First-principles data

[LDA] an antiparallel bilayer of CdI2-type PbCl2 in AbC CbA stacking, sites lettered from the bottom, anions in capitals (remark: not checked against measurements): relative energy ΔE (reference: AbC AcB stacking) = 81.57 meV per unit cell, vertical distance between the nearest atomic planes of adjacent layers = 3.514 angstrom
[LAK with a full core hole on r²SCAN geometries] amorphous indium zinc oxide with an atomic In:Zn ratio of 2:1, O atom (neighbours Zn at 1.88 Å (which has 5 O), Zn at 1.90 Å (4 O), In at 2.05 Å (5 O)), quenched structure 8, no defects, broadening of 1 eV, energy axis shifted so the ZnO peak matches experiment (remark: not checked against measurements; a learned potential made the glass): O K-edge σ_abs at peak 1 of 5 = 0.65 Mb, σ_abs at O K-edge peak 2 of 5 = 0.87 Mb, O K-edge absorption cross section at the 3rd of 5 peaks = 0.61 Mb, O K-edge absorption cross section at the 4th of 5 peaks = 0.37 Mb, O K-edge absorption cross section at the 5th of 5 peaks = 0.38 Mb
[HSE06] cubic ordered In0.25Al0.75As in P-43m, H at an interstitial site (H_{i}), ordered alloy (remark: a lower state may be missing): maximum stable charge state = 1 e, lowest value of q among the stable charge states = -1 e
[LDA] (Zn, Ta) co-doped CaTiO3 perovskite (1 Zn and 2 Ta on Ti sites per 8 f.u.), most favorable arrangement found, cell and ions relaxed, space group P1, pseudo-cubic axes with a ≤ b ≤ c, monodomain fixed-strain response at 0 K (remark: the same calculation in r2SCAN+rVV10 missed its lab check; the cell is polar, so this may be a frozen ferroelectric's response; r2SCAN+rVV10 overestimates undoped CaTiO3's permittivity): average static permittivity ⟨ε_s⟩ = 119, static dielectric constant ε_0 in the a direction = 132, static dielectric tensor component ε_bb = 170, zero-frequency relative permittivity for E ∥ c = 54.3
[r²SCAN+rVV10//rev-vdW-DF2] decomposition of CH3CH2I* to CH2CH2I* + H* over Rh(111) in the presence of coadsorbed cyclopentadienyl (Cp) at 1.9 nm⁻², A = 1.57 nm² (remark: the same calculation in rev-vdW-DF2 missed its lab check on clean surfaces' barriers; any barrier to entering the layer is left out; only an estimate, as no saddle converged; the slab's lower magnetic state isn't used; further bonds break past the saddle): transition-state energy relative to the gas-phase reactant = -0.63 eV
[optB88-vdW on rev-vdW-DF2 geometries] bare β-Mo2N(001), ordered monolayer of the carboxylic acid C9H18O2 (R-COOH → RCOO* + ½ H2, R = octyl), 3.69 molecules per nm², 2 per cell (remark: not checked against measurements; r2SCAN+rVV10's magnetism here may be an artefact; noisy by about 0.05 eV): WF of the uncoated surface = 4.15 eV
[rev-vdW-DF2] elementary step Si2H6* → SiH3SiH2* + H* on Cl-covered Mo(321) with 7.2 preadsorbed Cl atoms per nm², A = 1.11 nm² (remark: not checked against measurements; the layer rearranges into a higher form than its reference, and a lower one may exist; an adsorbed state may be short-lived; it may split as it lands; an adsorbate has partly split): ΔE_r (each adsorbed species calculated separately) = -1.46 eV
[HSE06] monoclinic indium gallium zinc oxide InGaZnO4 in P2/m, Zn-site Li neighboring In-site Sn (LiZn–SnIn), ordered cation arrangement, at the In site with 6 O nearest neighbours, mean distance 2.19 Å, net magnetization 1 μB in charge state +1 and 0 μB in charge state 0, metastable structure in charge state +1 (remark: the pair isn't bound at some charges; such energies were too low in their lab check): vertical emission energy for recombination of a conduction band electron with the defect in charge state +1 = 1.63 eV, vertical hole photoionization energy of the defect in charge state +1 = 1.39 eV